Computed values

gaseous ZrCp(OH)3 (name: (cyclopentadienyl)trihydroxozirconium) was studied in G0W0@ωB97X-D3(BJ)//ωB97X-D3(BJ) (remark: not checked against measurements), where its binding energy of occupied level 7, counted from the highest, with levels of like energy grouped equals 13.5 eV, its binding energy of occupied level 8, counted from the highest, with levels of like energy grouped equals 14.0 eV, its binding energy of occupied level 9, counted from the highest, with levels of like energy grouped equals 16.0 eV, its binding energy of occupied level 10, counted from the highest, with levels of like energy grouped equals 17.8 eV, its binding energy of occupied level 11, counted from the highest, with levels of like energy grouped equals 18.3 eV and its binding energy of occupied level 12, counted from the highest, with levels of like energy grouped equals 22.8 eV. Within G0W0@ωB97X-D3(BJ)//ωB97X-D3(BJ), gaseous Mo(PF3) (name: (trifluorophosphine)molybdenum) (remark: not checked against measurements; a ground state's spin is unsure) is found to have a binding energy of occupied level 7, counted from the highest, with levels of like energy grouped of 12.6 eV, a binding energy of occupied level 8, counted from the highest, with levels of like energy grouped of 14.8 eV, a binding energy of occupied level 9, counted from the highest, with levels of like energy grouped of 15.2 eV, a binding energy of occupied level 10, counted from the highest, with levels of like energy grouped of 15.4 eV, a binding energy of occupied level 11, counted from the highest, with levels of like energy grouped of 16.4 eV and a binding energy of occupied level 12, counted from the highest, with levels of like energy grouped of 17.6 eV. gaseous Bi(vinyl) (name: vinylbismuth) was studied in G0W0@ωB97X-D3(BJ)//ωB97X-D3(BJ) (remark: not checked against measurements), where its binding energy of occupied level 7, counted from the highest, with levels of like energy grouped equals 15.4 eV, its binding energy of occupied level 8, counted from the highest, with levels of like energy grouped equals 16.9 eV, its binding energy of occupied level 9, counted from the highest, with levels of like energy grouped equals 18.1 eV, its binding energy of occupied level 10, counted from the highest, with levels of like energy grouped equals 19.0 eV, its binding energy of occupied level 11, counted from the highest, with levels of like energy grouped equals 19.5 eV and its binding energy of occupied level 12, counted from the highest, with levels of like energy grouped equals 24.1 eV. Within G0W0@ωB97X-D3(BJ)//ωB97X-D3(BJ), gaseous GaFBr (name: bromofluorogallium) (remark: not checked against measurements) is found to have a binding energy of occupied level 7, counted from the highest, with levels of like energy grouped of 15.9 eV, a binding energy of occupied level 8, counted from the highest, with levels of like energy grouped of 16.5 eV, a binding energy of occupied level 9, counted from the highest, with levels of like energy grouped of 24.1 eV, a binding energy of occupied level 10, counted from the highest, with levels of like energy grouped of 24.4 eV, a binding energy of occupied level 11, counted from the highest, with levels of like energy grouped of 27.8 eV and a binding energy of occupied level 12, counted from the highest, with levels of like energy grouped of 27.9 eV. gaseous LaEt3 (name: triethyllanthanum) was studied in G0W0@ωB97X-D3(BJ)//ωB97X-D3(BJ) (remark: not checked against measurements), where its binding energy of occupied level 7, counted from the highest, with levels of like energy grouped equals 19.2 eV, its binding energy of occupied level 8, counted from the highest, with levels of like energy grouped equals 22.9 eV, its binding energy of occupied level 9, counted from the highest, with levels of like energy grouped equals 23.4 eV and its binding energy of occupied level 10, counted from the highest, with levels of like energy grouped equals 24.8 eV. Within G0W0@ωB97X-D3(BJ)//ωB97X-D3(BJ), gaseous SiEt(OMe)2 (name: ethyldimethoxosilicon) (remark: not checked against measurements) is found to have a binding energy of occupied level 7, counted from the highest, with levels of like energy grouped of 12.4 eV, a binding energy of occupied level 8, counted from the highest, with levels of like energy grouped of 12.7 eV, a binding energy of occupied level 9, counted from the highest, with levels of like energy grouped of 12.8 eV, a binding energy of occupied level 10, counted from the highest, with levels of like energy grouped of 13.2 eV, a binding energy of occupied level 11, counted from the highest, with levels of like energy grouped of 14.6 eV and a binding energy of occupied level 12, counted from the highest, with levels of like energy grouped of 15.0 eV. gaseous AsBr2 (name: arsenic dibromide) was studied in G0W0@ωB97X-D3(BJ)//ωB97X-D3(BJ) (remark: not checked against measurements), where its binding energy of occupied level 7, counted from the highest, with levels of like energy grouped equals 13.4 eV, its binding energy of occupied level 8, counted from the highest, with levels of like energy grouped equals 18.5 eV, its binding energy of occupied level 9, counted from the highest, with levels of like energy grouped equals 19.4 eV, its binding energy of occupied level 10, counted from the highest, with levels of like energy grouped equals 24.3 eV and its binding energy of occupied level 11, counted from the highest, with levels of like energy grouped equals 25.2 eV. gaseous RuCp2 (name: bis(cyclopentadienyl)ruthenium) was studied in G0W0@ωB97X-D3(BJ)//ωB97X-D3(BJ) (remark: not checked against measurements), where its binding energy of occupied level 7, counted from the highest, with levels of like energy grouped equals 13.7 eV, its binding energy of occupied level 8, counted from the highest, with levels of like energy grouped equals 14.1 eV, its binding energy of occupied level 9, counted from the highest, with levels of like energy grouped equals 17.3 eV, its binding energy of occupied level 10, counted from the highest, with levels of like energy grouped equals 17.6 eV, its binding energy of occupied level 11, counted from the highest, with levels of like energy grouped equals 17.9 eV and its binding energy of occupied level 12, counted from the highest, with levels of like energy grouped equals 22.4 eV. gaseous ZrCpCl2 (name: dichloro(cyclopentadienyl)zirconium) was studied in G0W0@ωB97X-D3(BJ)//ωB97X-D3(BJ) (remark: not checked against measurements), where its binding energy of occupied level 7, counted from the highest, with levels of like energy grouped equals 13.9 eV, its binding energy of occupied level 8, counted from the highest, with levels of like energy grouped equals 14.1 eV, its binding energy of occupied level 9, counted from the highest, with levels of like energy grouped equals 14.5 eV, its binding energy of occupied level 10, counted from the highest, with levels of like energy grouped equals 18.3 eV, its binding energy of occupied level 11, counted from the highest, with levels of like energy grouped equals 18.7 eV and its binding energy of occupied level 12, counted from the highest, with levels of like energy grouped equals 23.3 eV. Within G0W0@ωB97X-D3(BJ)//ωB97X-D3(BJ), gaseous TaH2F (name: fluorodihydridotantalum) (remark: not checked against measurements) is found to have a binding energy of occupied level 7, counted from the highest, with levels of like energy grouped of 15.8 eV, a binding energy of occupied level 8, counted from the highest, with levels of like energy grouped of 16.5 eV and a binding energy of occupied level 9, counted from the highest, with levels of like energy grouped of 36.3 eV. Within G0W0@ωB97X-D3(BJ)//ωB97X-D3(BJ), gaseous SiBr(OMe)3 (name: bromotrimethoxysilane) is found to have a binding energy of occupied level 7, counted from the highest, with levels of like energy grouped of 15.4 eV, a binding energy of occupied level 8, counted from the highest, with levels of like energy grouped of 15.6 eV, a binding energy of occupied level 9, counted from the highest, with levels of like energy grouped of 16.0 eV, a binding energy of occupied level 10, counted from the highest, with levels of like energy grouped of 16.2 eV, a binding energy of occupied level 11, counted from the highest, with levels of like energy grouped of 16.9 eV and a binding energy of occupied level 12, counted from the highest, with levels of like energy grouped of 18.3 eV. Within G0W0@ωB97X-D3(BJ)//ωB97X-D3(BJ), gaseous NiH(iPr-amd) (name: (N,N'-diisopropylacetamidinato)hydridonickel) (remark: not checked against measurements) is found to have a binding energy of occupied level 7, counted from the highest, with levels of like energy grouped of 10.6 eV, a binding energy of occupied level 8, counted from the highest, with levels of like energy grouped of 10.6 eV, a binding energy of occupied level 9, counted from the highest, with levels of like energy grouped of 10.8 eV, a binding energy of occupied level 10, counted from the highest, with levels of like energy grouped of 11.2 eV, a binding energy of occupied level 11, counted from the highest, with levels of like energy grouped of 11.4 eV and a binding energy of occupied level 12, counted from the highest, with levels of like energy grouped of 11.7 eV.